At the DD-PBE0 on HSE06 geometries level, a substitutional S atom (S_C) in diamond (C) (charge +1, spin 1/2, about C3v symmetry, nucleus: C with 4 C at 1.54 to 1.56 Å, 2.83 Å from the atom with the most spin, mean of 3 alike) shows an isotropic ¹³C hyperfine coupling a of 12.6 MHz, an axial ¹³C hyperfine coupling b (A∥ = a + 2b) of 0.89 MHz and a net spin on the atom (in its Voronoi cell) of 0.006 electrons.
At the rev-vdW-DF2 level, pyridine adsorbed on bare WC(0001), ending in W (non-dissociative adsorption, θ = 1.14 nm⁻²) shows a shortest bond from adsorbate N to surface W of 2.08 Å.
At the PBE0-D3(BJ)//ωB97X-D3(BJ) level, the product complex of the gas-phase silylation MoHCp(CO)3 + SiH4 → MoH(SiH3)(CO)3 + CpH (singlet) (remark: not checked against measurements) shows an enthalpy at 298 K relative to the separated reactants of 53.5 kJ/mol.
At the rev-vdW-DF2//r²SCAN+rVV10 level, the reaction O-H* + Sn(tBu)(NMe2)3 → O-Sn(tBu)(NMe2)2* + HNMe2 (first ligand exchange) on hydroxylated α-Al2O3(0001) surface bearing 15.3 bridging OH per nm² (slab area 1.37 nm² per cell) (remark: not checked against measurements; includes a rearrangement after desorption; other bonds change too) shows a desorption energy of the gaseous product of -0.85 eV.
According to ωB97M-V//r²SCAN+rVV10, hydroxylated monoclinic ZrO2(001) (7.5 bridging OH per nm²) with adsorbed CF2 (non-dissociative adsorption, θ = 0.93 nm⁻²) (remark: not checked against measurements; at best metastable, as a reacted form is lower in r2SCAN+rVV10) has an adsorption energy (negative if bound) of -1.33 eV.
According to r²SCAN+rVV10, the band of the C-H stretch of CH bonded to two C and Ru (the higher in wavenumber of 2 such; 7 modes per cell) at the reacting site after the step Ru(EtCp)2 → C14H17Ru* + H* (Ru(EtCp)2 dissociates at a C-H bond of an ethyl's CH3) on Ir(111), with a quarter layer of O in fcc hollows (2×2) (1.0 nm² cell) (remark: not checked against measurements; the product may have lower forms) has an infrared intensity (per cell, field normal to the surface) of 10 km/mol.
According to r²SCAN+rVV10, Cr/Pt(100) (single adatom) has a distance to the nearest Pt atom (at the easiest hop's saddle) of 2.43 Å, a height above the clean surface's outermost atom (at the easiest hop's saddle) of 1.93 Å, a Bader charge (at the easiest hop's saddle) of 0.88 e and a magnitude of its Hirshfeld spin moment (at the easiest hop's saddle) of 4.10 μB.
According to HSE06, interstitial O near the interface of monoclinic ZrO2(001) on amorphous SiO2 (4.1 Å into the amorphous SiO2 from interface 1, bonded to 2 Si at charge 0, bonded to 2 Si at charge -2) (remark: one site in one model; includes a wider rearrangement of the stack; the defect moves or rebonds away from this site; not converged with the cell's size; its depth differs with its charge; this method missed its lab check) has an effective correlation energy U (charge -1) of -1.55 eV.